Simulation summary

Task: estimate the GGA-PBEsol result for the (001) surface of rock-salt CrN (Fm-3m) (6.1 Å film) (remark: not the ground state).
Answer: surface energy per unit area 0.95 J/m2

Task: estimate the GGA-PBEsol result for the half-Heusler MnRhSb (110) surface (10.6 Å thick layer).
Answer: surface energy per unit area 1.43 J/m2

Task: estimate the r²SCAN result for the (100) surface of Ba2Mg6In (C2/m) (15.9 Å film).
Answer: surface energy per unit area 0.48 J/m2

Q: What does PET-OMat-S+D3(BJ) (machine-learned potential) give for the Sc2In2GaN5 (100) surface (C2/m) (18.4 Å thick layer)?
A: The surface energy per unit area is 2.75 J/m2.

Q: What does CHGNet 0.3.0 (machine-learned potential) give for the (010) surface of HfVO4 (P21/c) (7.7 Å film)?
A: The surface energy per unit area is 0.58 J/m2.

Task: estimate the SevenNet-0 (machine-learned potential) result for the Ba2NiZn (11-20) surface (R3m) (8.7 Å thick layer).
Answer: surface energy per unit area 0.35 J/m2

Task: estimate the TM result for the BaAu2InSn (100) surface (I-4m2) (6.9 Å thick layer) (remark: doubtful: it includes the strain energy of another functional's geometry).
Answer: surface energy per unit area 0.87 J/m2

Task: estimate the LDA result for the (0001) surface of Sc4IrNi2 (R-3m) (21.5 Å film) (remark: doubtful: it includes the strain energy of another functional's geometry).
Answer: surface energy per unit area 1.15 J/m2

Q: What does SevenNet-l3i5 (machine-learned potential) give for the CrNiN2 (110) surface (I-42d) (9.1 Å thick layer)?
A: The surface energy per unit area is 1.07 J/m2.

Task: estimate the GGA-PBEsol result for the InAl2As3 (100) surface (Pmn21) (8.2 Å thick layer).
Answer: surface energy per unit area 0.68 J/m2

Task: estimate the GGA-PBEsol result for the (100) surface of CaLa2Ni2 (Cmmm) (4.1 Å film).
Answer: surface energy per unit area 0.88 J/m2

Task: estimate the BEEF-vdW result for the V5WRu4 (110) surface (P4/mmm) (8.5 Å thick layer) (remark: doubtful: it includes the strain energy of another functional's geometry).
Answer: surface energy per unit area 2.60 J/m2